First-principles data

crystal, space group, case, theory, result
BaSrNCl, R3m, "neutral O_i, 28-atom cell", TASK, calculated widest gap in the density of states around E_F 2.626 eV; calculated HOMO-LUMO gap 2.626 eV
CaYPd4Ga2, P-6m2, "neutral v_Ca, 32-atom cell, from the pure elements", SevenNet-l3i5 (machine-learned potential), E_form 2.84 eV
Hf2VC3(0 0 1) slab, I4/mmm, 13.3 Å film, DFT-PBEsol, workfunction 3.70 eV
MgZn7O8, C2, -, DFT (r2SCAN), a-axis lattice constant 10.18 Å; unit-cell edge length b 4.553 Å; lattice constant c 9.105 Å